DFT results

r2SCAN meta-GGA run on Co3Al2Si (P-3m1) finished: average energy of a set of vacancies = 1.08 eV